Simulation summary

| Formula | Space group | Method | Adsorption energy of O by r2SCAN [eV] |
|---|---|---|---|
| KNi4Sb2(0001) surface | R-3m | r2SCAN | 0.20 |